According to PBE, Pt₂Ir₂Mo₃W (space group Pmm2, no. 25) (remark: doubtful: it includes the strain energy of another functional's geometry) has a formation energy of -0.31 eV atom⁻¹.
According to PBE, VNb₂CN₂ (space group P3̄m1, no. 164) has a formation energy of -0.85 eV atom⁻¹.